Relaxed structures from a DFT study of a Si vacancy near the interface of HfO2 on Si(001)

They can include metastable forms and reference structures, such as a clean host or a free molecule. Learned potentials proposed many of the starting structures, and made any amorphous part.

A periodic cell (H4Hf39O90Si103, charge -3, net moment 1 μB), relaxed in r2SCAN:
236
Lattice="10.8885 0 0 0 10.8885 0 -0.3885 -0.5417 31.6355" pbc="T T T"
O 1.269 9.278 0.168
O 1.162 4.103 0.255
Si 7.584 8.312 0.394
Si 0.121 10.431 0.438
Si 5.299 10.643 0.437
Si 2.377 3.031 0.563
Si 5.778 4.923 0.745
Si 10.84 5.136 0.678
Si 2.33 8.158 0.734
Si 7.382 3.117 0.753
Si 1.203 1.267 1.704
Si 9.269 9.413 1.712
Si 6.486 1.261 1.857
Si 9.261 3.966 1.934
Si 6.65 6.735 1.922
Si 3.88 9.441 1.907
Si 3.92 4.065 1.967
Si 1.085 6.684 2.025
Si 2.511 -0.035 3.209
Si 10.68 2.546 3.178
Si 7.953 10.778 3.158
Si 5.184 2.61 3.306
Si 2.516 5.377 3.343
Si 8.011 5.408 3.328
Si 5.237 8.065 3.267
Si 10.556 8.081 3.256
Si 1.107 9.464 4.548
Si 9.303 1.24 4.569
Si 1.099 3.961 4.615
Si 6.594 4.005 4.627
Si 6.631 9.405 4.611
Si 3.845 1.266 4.655
Si 3.869 6.744 4.67
Si 9.319 6.727 4.736
Si 5.266 -0.09 5.953
Si 2.496 2.647 5.986
Si 7.996 2.64 5.962
Si 5.243 5.383 6.011
Si 2.461 8.111 5.962
Si 10.648 10.781 5.961
Si 10.617 5.29 6.068
Si 7.887 8.001 6.091
Si 1.14 1.27 7.306
Si 6.586 1.315 7.321
Si 3.901 3.984 7.347
Si 1.132 6.709 7.347
Si 3.871 9.461 7.294
Si 9.301 9.411 7.353
Si 9.153 4.023 7.498
Si 6.623 6.549 7.537
Si 2.548 -0.041 8.649
Si 10.697 2.667 8.631
Si 5.231 8.092 8.635
Si 7.975 -0.045 8.68
Si 5.453 2.851 8.732
Si 2.558 5.392 8.696
Si 10.602 8.001 8.733
Si 7.404 4.755 9.314
Si 3.954 1.386 9.929
Si 9.365 1.341 10.021
Si 1.162 4.026 10.032
Si 9.16 6.536 9.986
Si 1.177 9.446 9.971
Si 6.588 9.461 10.014
Si 3.945 6.751 10.063
Si 8.044 2.966 11.101
Si 5.52 5.364 11.151
Si -0.113 -0.017 11.323
Si 5.249 0.013 11.335
Si 7.958 8.06 11.341
Si 2.598 2.697 11.359
Si 10.713 5.428 11.391
Si 2.569 8.152 11.357
Si 6.644 1.566 12.466
Si 4.046 4.114 12.597
Si 9.348 9.503 12.555
Si 1.251 6.777 12.711
Si 1.229 1.344 12.755
Si 9.384 4.041 12.752
Si 6.595 6.727 12.758
Si 3.906 9.517 12.754
Si 7.993 0.133 13.709
Si 10.693 8.166 13.934
Si 5.303 2.739 14.05
Si 2.712 5.426 14.037
Si -0.09 2.745 14.146
Si 8.009 5.383 14.146
Si 5.244 8.11 14.117
Si 2.566 -0.007 14.165
Si 6.711 9.656 15.087
Si 9.26 1.338 15.26
Si 9.478 6.77 15.38
Si 1.14 9.439 15.402
Si 4.004 1.34 15.525
Si 1.369 4.113 15.487
Si 6.617 4.038 15.567
Si 3.95 6.746 15.621
Si 8.139 8.382 16.369
Si 10.345 -0.265 16.52
Si 2.001 7.635 16.636
Si 5.59 0.013 16.719
Si 7.705 2.313 16.749
Si 0.362 5.881 16.681
Si 2.962 2.995 16.878
Si 5.184 5.222 17.085
O 9.198 9.509 17.196
O 6.668 1.128 17.339
O 7.004 7.719 17.3
O 4.082 4.035 17.631
H 8.404 2.861 17.944
O 10.608 0.45 18.005
H 2.163 8.068 18.047
O 5.042 9.92 17.966
O 0.01 5.439 18.213
O 2.402 2.362 18.305
O 5.797 5.784 18.522
Hf 6.001 8.026 18.985
Hf 9.244 10.249 19.275
Hf 1.01 1.416 19.419
O 7.729 9.007 19.414
O 1.697 10.323 19.537
O 3.934 7.916 19.579
Hf 3.706 10.023 19.678
O 10.595 2.863 19.778
O 8.097 0.91 19.883
O 4.331 1.094 19.933
Hf 10.141 4.886 19.939
O 8.606 6.184 19.856
O 5.976 3.038 20.04
Hf 3.931 3.202 20.128
O 10.125 8.776 20.306
Hf 6.839 4.995 20.413
O 2.484 4.593 20.471
O 8.514 3.801 20.62
O 5.499 9.776 20.635
O 6.531 7.16 20.728
O 10.503 0.405 20.767
Hf 6.254 0.949 20.76
O 4.822 5.098 21.024
O 2.082 1.994 21.053
Hf 3.358 6.651 21.127
Hf 8.387 7.876 21.166
Hf 9.23 2.041 21.35
O 0.354 5.3 21.541
Hf 0.875 9.614 21.465
O 1.532 7.674 21.577
O 2.969 10.099 21.625
O 7.637 9.913 21.904
O 7.343 1.967 22.178
O 4.028 2.93 22.203
Hf 1.686 3.83 22.265
O 4.439 7.694 22.33
O 9.153 6.384 22.431
O 6.909 4.983 22.476
O 5.261 0.53 22.643
O -0.214 2.847 22.554
Hf 3.215 0.908 22.717
Hf 5.712 9.151 22.748
O 3.047 5.461 22.932
O 10.207 8.766 22.868
Hf 0.179 6.788 23
Hf 5.027 4.552 23.195
O 1.088 -0.211 23.25
O 7.418 7.98 23.253
O 9.23 0.788 23.424
O 2.055 2.287 23.676
Hf 8.634 9.771 23.725
Hf 7.847 6.026 24.02
Hf 0.224 1.508 24.083
Hf 6.811 1.509 24.089
O 0.877 5.064 24.067
O 1.662 7.749 24.346
O 5.991 3.256 24.351
O 6.672 10.378 24.426
O 3.324 -0.216 24.48
O 5.742 6.003 24.518
O 9.954 6.674 24.849
O 4.977 8.611 24.761
Hf 2.632 6.006 24.961
O 3.68 4.256 25.106
O 8.557 4.435 25.234
Hf 1.672 9.602 25.262
O 0.266 2.884 25.545
O 5.151 1.365 25.624
O 8.842 9.628 25.721
O 0.739 0.428 25.79
O 7.993 1.524 25.787
Hf 10.535 4.83 25.784
O 7.669 7.061 25.845
Hf 4.787 10.297 25.902
Hf 5.693 7.276 26.101
Hf 4.384 3.008 26.436
O 3.683 6.852 26.494
O 1.434 5.691 26.567
Hf 9.432 7.79 26.581
O 0.351 8.746 26.704
O 3.052 9.524 26.78
Hf 7.822 3.284 26.878
O 5.964 4.171 26.91
O 6.222 9.2 27.065
Hf 8.013 -0.147 27.346
Hf 0.489 1.838 27.367
O 2.519 2.696 27.365
O 9.801 3.401 27.369
O 9.909 6.012 27.527
O 9.827 0.512 27.875
O 4.512 0.313 27.966
O 7.117 1.685 28.062
O 6.13 6.722 28.114
Hf 2.407 6.695 28.157
O 8.924 8.912 28.226
O 1.443 0.234 28.556
O 3.713 5.264 28.667
Hf -0.067 9.735 28.724
O 4.754 2.931 28.781
O 7.848 4.318 28.758
Hf 3.122 9.949 28.834
Hf 5.881 4.879 28.914
Hf 10.131 4.644 29.044
O 1.621 8.479 28.996
O 0.549 2.984 29.1
O 6.925 -0.48 29.215
Hf 2.523 3.616 29.191
O 1.242 5.38 29.194
O 4.285 8.339 29.16
Hf 6.291 8.452 29.218
Hf 5.656 1.153 29.326
O 7.424 7.301 30.48
O 10.211 10.23 30.538
O 4.379 -0.127 30.612
O 2.77 2.405 30.756
O 5.344 4.827 30.81
H 7.171 2.249 30.884
O 9.781 5.105 30.924
H 2.587 6.939 31.202
O 6.01 8.939 31.536

A periodic cell (H4Hf39O90Si103, charge -2), relaxed in r2SCAN:
236
Lattice="10.8885 0 0 0 10.8885 0 -0.3885 -0.5417 31.6355" pbc="T T T"
O 1.356 9.386 0.17
O 1.251 4.206 0.273
Si 7.672 8.44 0.421
Si 0.19 10.521 0.429
Si 5.385 10.752 0.464
Si 2.45 3.119 0.582
Si 5.869 5.024 0.745
Si 0.033 5.235 0.682
Si 2.42 8.263 0.722
Si 7.481 3.225 0.754
Si 1.266 1.36 1.705
Si 9.352 9.553 1.746
Si 6.571 1.392 1.876
Si 9.347 4.077 1.948
Si 6.739 6.843 1.923
Si 3.958 9.541 1.912
Si 4.023 4.159 1.966
Si 1.191 6.788 2.021
Si 2.586 0.064 3.205
Si 8.054 0.077 3.183
Si 10.769 2.661 3.183
Si 10.654 8.194 3.235
Si 5.276 2.725 3.34
Si 2.661 5.497 3.342
Si 8.095 5.519 3.332
Si 5.329 8.177 3.263
Si 1.185 9.568 4.54
Si 9.392 1.431 4.638
Si 1.242 4.062 4.574
Si 6.706 9.574 4.563
Si 3.916 1.366 4.655
Si 6.688 4.133 4.659
Si 9.416 6.85 4.705
Si 4.014 6.851 4.711
Si 10.729 0.013 5.945
Si 2.552 8.21 5.937
Si 5.334 0.023 5.957
Si 2.583 2.741 5.999
Si 10.802 5.434 5.974
Si 8.002 8.217 5.987
Si 8.088 2.868 6.079
Si 5.414 5.506 6.101
Si 1.196 1.363 7.306
Si 6.69 1.406 7.332
Si 1.223 6.832 7.324
Si 9.408 9.524 7.324
Si 3.924 9.551 7.278
Si 3.972 4.104 7.359
Si 9.43 4.316 7.531
Si 6.847 6.848 7.518
Si 2.535 -0.033 8.642
Si 5.249 8.159 8.625
Si 8.006 -0.027 8.676
Si 10.739 2.723 8.662
Si 5.383 2.791 8.727
Si 2.554 5.428 8.698
Si 10.526 7.95 8.679
Si 8.565 6.082 9.269
Si 1.13 9.396 9.91
Si 3.922 1.334 9.986
Si 9.369 1.353 10.014
Si 6.846 4.268 9.973
Si 3.948 6.769 10.036
Si 6.589 9.482 10.012
Si 1.194 4.028 10.07
Si 7.882 7.813 11.075
Si 10.509 5.374 11.187
Si 10.728 -0.093 11.291
Si 8 2.739 11.346
Si 2.504 8.098 11.331
Si 5.205 -0.065 11.365
Si 2.545 2.624 11.386
Si 5.293 5.339 11.374
Si 9.299 9.278 12.381
Si 6.579 1.373 12.603
Si 1.125 6.654 12.58
Si 3.925 3.971 12.719
Si 1.175 1.248 12.753
Si 9.395 4.008 12.765
Si 6.604 6.689 12.762
Si 3.85 9.427 12.752
Si 7.974 -0.121 13.675
Si 10.652 8.062 13.863
Si 2.574 5.354 14.025
Si -0.139 2.646 14.144
Si 5.269 2.637 14.126
Si 5.196 8.024 14.109
Si 2.524 -0.09 14.164
Si 7.987 5.315 14.15
Si 6.666 9.528 15.115
Si 9.218 1.181 15.191
Si 9.452 6.709 15.364
Si 1.082 9.34 15.357
Si 1.293 4.025 15.501
Si 3.944 1.243 15.555
Si 6.604 3.972 15.585
Si 3.884 6.651 15.586
Si 8.114 8.289 16.398
Si 10.316 10.535 16.517
Si 1.959 7.561 16.614
Si 5.553 -0.067 16.72
Si 7.696 2.199 16.697
Si 0.316 5.813 16.683
Si 2.912 2.921 16.878
Si 5.138 5.153 17.079
O 9.168 9.431 17.2
O 6.639 1.049 17.312
O 7 7.607 17.335
O 4.038 3.963 17.597
H 8.469 2.703 17.864
O 10.585 0.384 17.987
H 2.131 8.024 18.014
O 5.017 9.847 17.968
O -0.045 5.395 18.214
O 2.352 2.307 18.302
O 5.719 5.729 18.519
Hf 5.962 7.977 18.99
Hf 9.209 10.209 19.275
Hf 0.972 1.373 19.429
O 7.687 8.976 19.411
O 1.665 10.28 19.544
O 3.895 7.879 19.578
Hf 3.674 9.987 19.692
O 10.563 2.824 19.779
O 8.072 0.879 19.878
O 4.314 1.054 19.923
O 8.57 6.146 19.86
O 5.949 3.003 20.039
Hf 10.106 4.849 19.951
Hf 3.909 3.161 20.152
O 10.088 8.74 20.308
Hf 6.808 4.953 20.42
O 2.461 4.559 20.472
O 8.484 3.764 20.625
O 5.465 9.734 20.642
O 6.495 7.118 20.724
O 10.471 0.366 20.768
Hf 6.233 0.9 20.766
O 4.796 5.062 21.039
O 2.062 1.96 21.052
Hf 3.332 6.619 21.13
Hf 8.351 7.842 21.161
Hf 9.202 2.003 21.358
O 0.328 5.275 21.542
Hf 0.846 9.584 21.473
O 1.508 7.647 21.578
O 2.94 10.071 21.633
O 7.601 9.903 21.897
O 7.311 1.941 22.177
O 4.01 2.896 22.216
Hf 1.657 3.806 22.268
O 4.412 7.669 22.334
O 9.13 6.363 22.43
O 6.888 4.959 22.48
O 5.233 0.495 22.646
O -0.236 2.821 22.552
Hf 3.187 0.88 22.727
Hf 5.68 9.129 22.754
O 3.024 5.437 22.932
O 10.185 8.748 22.864
Hf 0.154 6.769 22.999
Hf 5.006 4.534 23.204
O 7.394 7.965 23.242
O 1.069 -0.234 23.261
O 9.213 0.768 23.407
O 2.029 2.266 23.678
Hf 8.612 9.755 23.714
Hf 7.824 6.014 24.018
Hf 0.2 1.488 24.091
Hf 6.792 1.499 24.091
O 0.859 5.051 24.064
O 1.645 7.741 24.348
O 5.979 3.252 24.369
O 6.661 10.369 24.435
O 3.31 -0.234 24.491
O 5.72 5.997 24.52
O 9.939 6.669 24.849
O 4.964 8.6 24.768
Hf 2.62 6 24.95
O 3.663 4.245 25.102
O 8.546 4.431 25.221
Hf 1.668 9.592 25.27
O 0.249 2.872 25.545
O 5.14 1.358 25.616
O 8.857 9.629 25.708
O 0.738 0.417 25.8
O 7.997 1.532 25.771
Hf 10.518 4.82 25.778
O 7.654 7.059 25.842
Hf 4.791 10.293 25.904
Hf 5.681 7.27 26.109
Hf 4.385 3.01 26.43
O 3.666 6.84 26.495
O 1.415 5.676 26.551
Hf 9.419 7.79 26.577
O 0.355 8.725 26.727
O 3.062 9.512 26.795
Hf 7.81 3.3 26.868
O 5.952 4.199 26.898
O 6.236 9.218 27.058
Hf 8.016 -0.121 27.32
Hf 0.49 1.843 27.371
O 2.515 2.709 27.366
O 9.788 3.403 27.369
O 9.898 6.012 27.524
O 9.83 0.512 27.87
O 4.507 0.342 27.961
O 7.114 1.716 28.034
Hf 2.347 6.684 28.127
O 6.132 6.753 28.132
O 8.911 8.918 28.223
O 1.445 0.239 28.559
O 3.686 5.301 28.69
Hf -0.061 9.742 28.715
O 4.75 2.968 28.777
O 7.84 4.344 28.756
Hf 3.139 9.95 28.828
Hf 5.864 4.905 28.899
Hf 10.1 4.649 29.045
O 1.65 8.479 28.998
O 0.536 2.99 29.109
O 6.951 -0.427 29.196
Hf 2.509 3.637 29.188
O 1.212 5.385 29.183
Hf 6.378 8.498 29.215
Hf 5.651 1.184 29.307
O 4.387 8.458 29.252
O 7.53 7.417 30.52
O 10.238 10.266 30.534
O 4.451 -0.008 30.663
O 2.811 2.461 30.767
O 5.399 4.907 30.811
H 7.272 2.334 30.899
O 9.828 5.161 30.933
H 2.676 7.043 31.194
O 6.105 9.058 31.584

A periodic cell (H4Hf39O90Si103, charge -2), relaxed in r2SCAN:
236
Lattice="10.8885 0 0 0 10.8885 0 -0.3885 -0.5417 31.6355" pbc="T T T"
O 1.236 4.103 0.246
O 1.362 9.285 0.18
Si 7.652 8.305 0.378
Si 0.197 10.423 0.428
Si 5.374 10.639 0.447
Si 2.447 3.028 0.544
Si 5.858 4.904 0.745
Si 0.041 5.148 0.681
Si 2.428 8.161 0.724
Si 7.466 3.098 0.76
Si 1.279 1.261 1.685
Si 9.349 9.407 1.692
Si 6.565 1.239 1.874
Si 4.003 4.042 1.949
Si 9.339 3.977 1.919
Si 6.723 6.73 1.913
Si 3.971 9.426 1.928
Si 1.217 6.679 2.032
Si 10.759 2.551 3.142
Si 2.586 -0.04 3.196
Si 10.666 8.095 3.212
Si 8.028 10.738 3.172
Si 5.24 2.582 3.295
Si 8.086 5.41 3.316
Si 5.331 8.046 3.294
Si 2.683 5.385 3.358
Si 9.386 1.234 4.529
Si 1.227 3.954 4.539
Si 1.204 9.46 4.543
Si 6.637 3.996 4.585
Si 3.913 1.235 4.66
Si 9.418 6.769 4.671
Si 6.737 9.338 4.67
Si 4.058 6.705 4.765
Si 10.72 -0.09 5.924
Si 8.047 2.645 5.884
Si 10.768 5.335 5.918
Si 2.547 2.638 5.959
Si 2.581 8.103 5.952
Si 5.333 10.757 5.955
Si 5.503 5.359 6.162
Si 7.998 7.892 6.165
Si 9.149 4.237 7.226
Si 1.128 1.332 7.286
Si 6.645 1.321 7.283
Si 3.912 4.025 7.292
Si 1.186 6.748 7.305
Si 4.01 9.376 7.333
Si 9.348 9.457 7.293
Si 7.268 6.059 7.93
Si 2.561 -0.059 8.604
Si 10.594 2.8 8.566
Si 7.978 -0.052 8.656
Si 5.265 2.689 8.662
Si 2.561 5.412 8.669
Si 5.45 7.912 8.658
Si 10.681 8.113 8.67
Si 6.617 4.316 9.736
Si 9.104 6.747 9.79
Si 3.847 1.336 9.983
Si 9.309 1.409 9.958
Si 1.104 4.08 9.98
Si 3.906 6.809 10.036
Si 1.173 9.519 9.966
Si 6.551 9.492 10.01
Si 7.938 2.897 11.183
Si 10.711 0.044 11.291
Si 2.48 2.712 11.345
Si 5.258 5.399 11.338
Si 10.576 5.485 11.251
Si 7.931 8.119 11.319
Si 2.515 8.183 11.348
Si 5.188 -0.002 11.356
Si 6.547 1.526 12.532
Si 9.311 9.542 12.548
Si 1.142 6.793 12.641
Si 3.879 4.061 12.69
Si 9.311 4.11 12.706
Si 1.152 1.358 12.758
Si 6.583 6.758 12.753
Si 3.845 9.515 12.767
Si 7.946 0.125 13.741
Si 10.645 8.192 13.918
Si 2.576 5.452 14.04
Si 5.224 2.732 14.093
Si 10.713 2.779 14.111
Si 5.19 8.112 14.11
Si 2.504 0.005 14.166
Si 7.957 5.407 14.156
Si 6.651 9.651 15.098
Si 9.204 1.367 15.265
Si 9.43 6.801 15.376
Si 1.082 9.45 15.4
Si 3.931 1.334 15.545
Si 1.271 4.128 15.49
Si 6.557 4.059 15.568
Si 3.878 6.75 15.6
Si 8.084 8.395 16.383
Si 10.295 -0.244 16.525
Si 1.949 7.653 16.636
Si 5.53 0.016 16.725
Si 0.3 5.903 16.695
Si 7.644 2.331 16.752
Si 2.889 3.002 16.872
Si 5.117 5.238 17.079
O 9.142 9.534 17.184
O 6.609 1.14 17.319
O 6.956 7.712 17.302
O 4.011 4.049 17.583
H 8.337 2.88 17.949
O 10.571 0.454 18.006
H 2.137 8.083 18.043
O 4.998 9.92 17.962
O -0.045 5.453 18.219
O 2.34 2.365 18.291
O 5.725 5.792 18.515
Hf 5.966 8.025 19.005
Hf 9.212 10.25 19.287
Hf 0.979 1.418 19.437
O 7.706 8.998 19.406
O 1.666 10.323 19.536
O 3.901 7.92 19.579
Hf 3.674 10.026 19.689
O 10.561 2.862 19.781
O 8.066 0.913 19.884
O 4.308 1.095 19.928
O 8.567 6.173 19.852
O 5.954 3.038 20.036
Hf 10.107 4.883 19.956
Hf 3.911 3.201 20.164
O 10.101 8.772 20.304
Hf 6.815 4.987 20.43
O 2.465 4.595 20.477
O 8.489 3.798 20.643
O 5.48 9.771 20.626
O 6.503 7.154 20.735
O 10.474 0.402 20.773
Hf 6.226 0.945 20.769
O 4.802 5.093 21.039
O 2.064 1.999 21.056
Hf 3.335 6.651 21.133
Hf 8.366 7.873 21.169
Hf 9.203 2.034 21.37
O 0.335 5.299 21.544
Hf 0.851 9.61 21.47
O 1.514 7.673 21.575
O 2.943 10.097 21.627
O 7.628 9.902 21.891
O 7.312 1.964 22.19
O 4.017 2.921 22.215
Hf 1.662 3.834 22.277
O 4.417 7.699 22.333
O 9.138 6.38 22.425
O 6.893 4.966 22.487
O 5.237 0.511 22.644
O -0.233 2.848 22.558
Hf 3.191 0.896 22.733
Hf 5.7 9.146 22.752
O 3.031 5.465 22.932
O 10.196 8.764 22.863
Hf 0.164 6.789 23.002
Hf 5.006 4.555 23.21
O 1.078 -0.208 23.252
O 7.409 7.977 23.251
O 9.218 0.788 23.412
O 2.037 2.288 23.678
Hf 8.623 9.77 23.724
Hf 7.842 6.021 24.023
Hf 0.207 1.508 24.09
Hf 6.799 1.507 24.108
O 0.869 5.066 24.067
O 1.65 7.758 24.344
O 5.938 3.245 24.383
O 6.677 10.378 24.416
O 3.315 -0.215 24.494
O 5.74 6.005 24.52
O 9.948 6.675 24.848
O 4.977 8.612 24.763
Hf 2.624 6.021 24.962
O 3.67 4.274 25.099
O 8.558 4.432 25.234
Hf 1.669 9.603 25.272
O 0.266 2.885 25.546
O 5.166 1.343 25.644
O 8.852 9.631 25.716
O 0.734 0.427 25.792
O 8.003 1.533 25.783
Hf 10.536 4.831 25.787
O 7.67 7.061 25.843
Hf 4.782 10.287 25.918
Hf 5.696 7.275 26.106
Hf 4.418 3.024 26.406
O 3.686 6.853 26.494
O 1.433 5.698 26.566
Hf 9.428 7.789 26.583
O 0.353 8.742 26.714
O 3.053 9.519 26.793
Hf 7.842 3.289 26.893
O 5.989 4.188 26.904
O 6.232 9.202 27.062
Hf 8.026 -0.137 27.344
O 2.542 2.704 27.346
Hf 0.509 1.844 27.369
O 9.82 3.409 27.377
O 9.913 6.016 27.532
O 9.839 0.519 27.876
O 4.519 0.305 27.981
O 7.13 1.693 28.061
O 6.145 6.728 28.114
Hf 2.412 6.694 28.156
O 8.924 8.918 28.225
O 1.459 0.235 28.551
O 3.731 5.277 28.68
Hf -0.048 9.736 28.703
O 4.772 2.939 28.758
O 7.867 4.322 28.77
Hf 5.898 4.884 28.91
Hf 3.138 9.944 28.852
O 1.642 8.476 28.999
O 0.574 2.986 29.101
Hf 10.153 4.651 29.052
O 6.943 -0.468 29.209
Hf 2.553 3.615 29.174
O 1.259 5.38 29.188
O 4.327 8.361 29.181
Hf 6.332 8.458 29.214
Hf 5.664 1.159 29.322
O 7.476 7.294 30.466
O 10.266 10.207 30.535
O 4.428 -0.118 30.643
O 2.827 2.395 30.734
O 5.394 4.801 30.813
H 7.237 2.21 30.897
O 9.854 5.129 30.942
H 2.685 6.96 31.183
O 6.082 8.94 31.537

A periodic cell (H4Hf39O90Si103, charge -2), relaxed in r2SCAN:
236
Lattice="10.8885 0 0 0 10.8885 0 -0.3885 -0.5417 31.6355" pbc="T T T"
O 1.266 9.384 0.17
O 1.146 4.189 0.255
Si 7.598 8.413 0.413
Si 0.108 10.529 0.433
Si 5.299 10.716 0.433
Si 2.352 3.115 0.58
Si 10.819 5.22 0.666
Si 2.327 8.251 0.71
Si 7.366 3.211 0.758
Si 5.76 5.014 0.752
Si 1.172 1.365 1.728
Si 9.264 9.554 1.734
Si 6.463 1.356 1.848
Si 9.25 4.055 1.935
Si 6.658 6.822 1.914
Si 3.868 9.528 1.895
Si 3.888 4.156 1.981
Si 1.077 6.781 1.993
Si 2.499 0.051 3.2
Si 7.96 0.071 3.176
Si 10.654 2.653 3.216
Si 5.239 8.155 3.236
Si 10.573 8.198 3.219
Si 5.151 2.683 3.295
Si 8.007 5.495 3.326
Si 2.468 5.468 3.354
Si 1.098 9.573 4.547
Si 6.617 9.553 4.537
Si 6.58 4.06 4.592
Si 3.861 6.835 4.63
Si 3.806 1.353 4.659
Si 9.257 1.442 4.673
Si 1.024 4.086 4.678
Si 9.358 6.837 4.678
Si 5.249 -0.017 5.926
Si 5.245 5.447 5.939
Si 2.48 8.197 5.925
Si 7.928 8.175 5.937
Si 10.636 0.022 5.955
Si 2.447 2.732 5.991
Si 7.977 2.918 6.122
Si 10.503 5.417 6.16
Si 6.63 1.341 7.269
Si 1.037 1.433 7.345
Si 3.907 4.05 7.313
Si 6.835 6.577 7.259
Si 1.181 6.772 7.287
Si 3.918 9.475 7.27
Si 9.337 9.479 7.314
Si 8.712 4.713 7.955
Si 2.518 -0.009 8.604
Si 5.357 8.016 8.558
Si 7.994 -0.029 8.659
Si 5.299 2.672 8.665
Si 10.501 2.898 8.675
Si 2.547 5.402 8.671
Si 10.713 8.095 8.667
Si 6.908 4.048 9.74
Si 9.381 6.486 9.784
Si 3.914 1.276 9.981
Si 9.405 1.316 10.015
Si 1.199 3.989 10.032
Si 4.005 6.718 9.984
Si 6.645 9.406 9.962
Si 1.244 9.457 9.966
Si 5.458 5.306 11.217
Si 8.027 7.922 11.189
Si -0.089 -0.065 11.319
Si 5.268 -0.108 11.329
Si 8.03 2.697 11.312
Si 2.625 8.095 11.321
Si 2.592 2.627 11.37
Si -0.121 5.388 11.369
Si 9.389 9.37 12.483
Si 6.619 1.357 12.592
Si 4.043 3.987 12.635
Si 9.409 4.01 12.745
Si 1.301 6.721 12.693
Si 6.687 6.658 12.711
Si 1.238 1.277 12.767
Si 3.926 9.433 12.755
Si 8.032 -0.059 13.731
Si -0.15 8.098 13.916
Si 2.73 5.354 14.032
Si 5.316 2.638 14.099
Si -0.084 2.68 14.134
Si 5.284 8.013 14.074
Si 2.587 -0.077 14.166
Si 8.043 5.319 14.159
Si 6.728 9.526 15.116
Si 9.281 1.238 15.23
Si 9.518 6.715 15.374
Si 1.16 9.375 15.401
Si 4.004 1.258 15.549
Si 1.375 4.046 15.474
Si 6.645 3.969 15.575
Si 3.986 6.664 15.593
Si 8.171 8.295 16.406
Si 10.372 10.56 16.533
Si 2.043 7.569 16.611
Si 5.601 -0.07 16.718
Si 7.737 2.222 16.724
Si 0.392 5.822 16.678
Si 2.961 2.926 16.876
Si 5.197 5.155 17.083
O 9.222 9.448 17.197
O 6.695 1.042 17.303
O 7.054 7.614 17.34
O 4.081 3.976 17.585
H 8.461 2.749 17.912
O 10.617 0.406 18.002
H 2.23 7.996 18.019
O 5.054 9.852 17.963
O 0.025 5.393 18.204
O 2.384 2.313 18.29
O 5.777 5.726 18.521
Hf 6.002 7.983 18.995
Hf 9.245 10.222 19.282
Hf 1.014 1.385 19.437
O 7.723 8.989 19.412
O 1.699 10.286 19.542
O 3.935 7.88 19.58
Hf 3.708 9.991 19.694
O 10.599 2.832 19.777
O 8.104 0.889 19.878
O 4.351 1.057 19.919
Hf 10.148 4.857 19.943
O 8.616 6.156 19.857
O 5.987 3.009 20.043
Hf 3.949 3.166 20.175
O 10.121 8.749 20.311
Hf 6.845 4.957 20.427
O 2.492 4.56 20.477
O 8.524 3.776 20.628
O 5.498 9.732 20.64
O 6.534 7.121 20.722
O 10.504 0.376 20.77
Hf 6.267 0.894 20.771
O 4.827 5.064 21.04
O 2.098 1.966 21.058
Hf 3.36 6.622 21.136
Hf 8.387 7.851 21.166
Hf 9.231 2.012 21.362
O 0.355 5.284 21.54
Hf 0.878 9.59 21.475
O 1.537 7.652 21.581
O 2.973 10.074 21.632
O 7.625 9.918 21.901
O 7.34 1.943 22.177
O 4.045 2.897 22.227
Hf 1.682 3.815 22.274
O 4.446 7.666 22.333
O 9.153 6.372 22.432
O 6.916 4.969 22.482
O 5.258 0.497 22.646
O -0.209 2.829 22.551
Hf 3.21 0.881 22.736
Hf 5.704 9.134 22.764
O 3.048 5.438 22.938
O 10.207 8.756 22.867
Hf 0.178 6.775 23.004
Hf 5.036 4.539 23.214
O 7.419 7.975 23.242
O 1.095 -0.222 23.251
O 9.239 0.775 23.412
O 2.054 2.275 23.681
Hf 8.632 9.764 23.721
Hf 7.847 6.023 24.024
Hf 0.224 1.495 24.091
Hf 6.804 1.501 24.09
O 0.874 5.053 24.066
O 1.661 7.738 24.349
O 6.025 3.263 24.365
O 6.674 10.369 24.44
O 3.321 -0.236 24.489
O 5.74 6.001 24.522
O 9.951 6.672 24.849
O 4.975 8.603 24.767
Hf 2.633 5.994 24.963
O 3.683 4.241 25.112
O 8.554 4.438 25.227
Hf 1.671 9.588 25.276
O 0.26 2.877 25.546
O 5.135 1.368 25.603
O 8.858 9.631 25.714
O 0.743 0.42 25.796
O 7.997 1.525 25.776
Hf 10.527 4.823 25.783
O 7.665 7.067 25.844
Hf 4.793 10.297 25.904
Hf 5.689 7.271 26.112
Hf 4.37 2.997 26.453
O 3.674 6.847 26.497
O 1.425 5.682 26.562
Hf 9.43 7.793 26.582
O 0.359 8.732 26.719
O 3.059 9.517 26.789
Hf 7.802 3.296 26.862
O 5.94 4.183 26.911
O 6.229 9.208 27.064
Hf 8.013 -0.133 27.33
Hf 0.481 1.842 27.371
O 2.505 2.705 27.375
O 9.782 3.401 27.362
O 9.899 6.011 27.521
O 9.823 0.514 27.869
O 4.505 0.339 27.951
O 7.103 1.701 28.037
Hf 2.369 6.697 28.145
O 6.13 6.737 28.13
O 8.92 8.919 28.226
O 1.436 0.243 28.559
O 3.686 5.286 28.676
Hf -0.072 9.747 28.735
O 4.739 2.952 28.795
O 7.831 4.331 28.751
Hf 3.124 9.959 28.831
Hf 5.86 4.892 28.911
Hf 10.097 4.648 29.04
O 1.626 8.491 29.006
O 0.526 2.994 29.102
O 6.931 -0.449 29.206
Hf 2.496 3.638 29.197
O 1.213 5.392 29.192
O 4.323 8.398 29.197
Hf 6.32 8.481 29.217
Hf 5.65 1.173 29.312
O 7.471 7.393 30.512
O 10.193 10.302 30.531
O 4.378 -0.058 30.613
O 2.748 2.457 30.78
O 5.333 4.894 30.812
H 7.146 2.336 30.891
O 9.75 5.16 30.91
H 2.588 7.046 31.175
O 6.014 9.015 31.553
